Ir on Ru(0001) by VASP (RPBE) -> d-band centre position Ed -2.23 eV, minimum energy change for swapping with a second-layer atom 0.25 eV, OH adsorption energy minus the scaling prediction 0.05 eV, overpotential for O₂ reduction 0.921 V, HER overpotential 0.07 V
HgSb2S4 (C2/m) by r2SCAN+rVV10 -> computed electronic band gap 1.39 eV
elpasolite K₂NaAlH₆ by r2SCAN -> V/N 13.0 Å³ per atom
Al-doped Si (1×10¹⁵ cm⁻³) at +0.33% strain by effective-mass theory with HSE06 parameters and dopant level (remark: the next with an even envelope) -> next-level splitting 24.1 meV